Q: What does B2GP-PLYP-D3(BJ)//ωB97X-D3(BJ) give for gaseous MoCp(CO) (name: carbonyl(cyclopentadienyl)molybdenum) (remark: not checked against measurements; a ground state's spin is unsure; spin-contaminated; this method's vertical and adiabatic electronic energies are in an impossible order, so at least one is poor)?
A: The vertical EA is 0.69 eV.

Q: What does ωB97M-V//ωB97X-D3(BJ) give for gaseous WCl5(NEt2) (name: pentachloro(diethylamido)tungsten) (remark: not checked against measurements; far from the other functionals)?
A: The vertical EA is 3.69 eV, the adiabatic electron affinity is 3.92 eV and the vertical detachment energy (VDE) of the anion is 4.06 eV.

Task: estimate the B2GP-PLYP-D3(BJ)//ωB97X-D3(BJ) result for gaseous RuMe(CO) (name: carbonyl(methyl)ruthenium) (remark: not checked against measurements; this method's vertical and adiabatic electronic energies are in an impossible order, so at least one is poor).
Answer: vertical EA 1.29 eV

Task: estimate the ωB97M-V//ωB97X-D3(BJ) result for gaseous Co(EtCp)F (name: (ethylcyclopentadienyl)fluorocobalt) (remark: not checked against measurements).
Answer: vertical EA 1.04 eV, adiabatic electron affinity 1.19 eV and vertical detachment energy (VDE) of the anion 1.21 eV